{"formula": "otherwise H-covered Si0.5Ge0.5(001)-2×1", "case": "band of the rock of GeH3 bonded to Si (mixed with the motion of the slab's own bonds; 4 modes per cell) at the reacting site after the step Ge2H6(g) → GeH3* + GeH3* (at the two atoms of one dimer (bare Si and bare Si)), 2.5 nm² cell", "xc": "r²SCAN+rVV10", "remark": "not checked against measurements; the product may have lower forms", "per-cell infrared absorption intensity for light polarized normal to the surface [km/mol]": 0.8}
{"formula": "pristine Cu(100)", "case": "Cl atom (in Cl4W; bonded to W, and to Cu of the surface; one of 4 alike) of the adsorbed product of the step WCl5 → WCl4* + Cl*, areal coverage of 0.99 per square nanometer", "xc": "PBEsol ΔSCF on r²SCAN+rVV10 geometries", "remark": "not checked against measurements; may be in another magnetic state; the product may have lower forms", "Cl 2p3/2 binding energy shift relative to Cl bonded to H in gas-phase HCl (work function of the adsorbate-free surface added) [eV]": -4.13}
{"formula": "gaseous WCl4(OiPr)2⁺", "case": "doublet, cation of: tetrachlorodiisopropoxotungsten", "xc": "ωB97X-D3(BJ)", "remark": "the ion is at best metastable", "Hirshfeld charge of the tungsten atom [e]": 0.68, "lowest net atomic charge on Cl from Hirshfeld population analysis [e]": 0.01, "highest q_Hirshfeld among the Cl atoms [e]": 0.04, "Hirshfeld charge on each isopropoxo ligand [e]": 0.11, "Hirshfeld atomic spin population of tungsten": 0.01, "minimum Hirshfeld atomic spin population ρ_s(Cl)": 0.00}
{"formula": "gaseous LaEt2(OH)", "case": "name: diethyl(hydroxo)lanthanum", "xc": "B2GP-PLYP-D3(BJ)//ωB97X-D3(BJ)", "remark": "not checked against measurements", "ionization energy without geometry relaxation [eV]": 7.49, "adiabatic IE with rearrangement upon ionization [eV]": 6.51, "AEA [eV]": 0.33, "anion VDE [eV]": 0.55}
{"formula": "ZrHfO4", "sg": "Pc, no. 7", "case": "Y_{Zr}-V_{O} associate, ordered alloy, lowest-energy configuration for each charge state", "xc": "DD-r²SCAN", "remark": "not checked against measurements", "(0/+1) donor level above the valence band [eV]": 4.20, "linear pressure coefficient of ε(+1/0) − E_VBM [meV/GPa]": -6, "pressure derivative of the (+1/0) level depth below the conduction-band minimum [meV/GPa]": 19}
{"formula": "intermediate in the aqueous cleavage of the Si-O bond of Si(CH3)2(OH)-OSiH3 (a cluster model of a low-k organosilicate) by HF2⁻ with NH4⁺", "case": "3 further explicit waters, etchant at 1 mol/L, its parts already together, associative path; at this point: adduct", "xc": "B3LYP-D4/C-PCM", "Si–O distance to the leaving group [Å]": 1.821, "interatomic distance between Si and F in the new bond [Å]": 1.855, "angle between the newly bound group and the leaving group at the reaction center [deg]": 170}
{"formula": "adsorbed B atom on CoSi2(110) with mixed Co–Si termination", "case": "1.2 B atoms per nm², energetically preferred site", "xc": "RPBE on rescaled rev-vdW-DF2 geometries", "remark": "the same calculation in rev-vdW-DF2 missed its lab check on pure metals", "boron adsorption energy ΔE_ads referenced to BH3(g) − 3/2 H2(g) (negative values are exothermic) [eV]": -0.03}
{"formula": "GaInZnO4", "sg": "R3m, no. 160", "case": "As_{O}, ordered model, O site coordinated by 1 Ga and 3 Zn, charge state -1", "xc": "r2SCAN meta-GGA", "As displacement from the ideal lattice site [Å]": 0.25}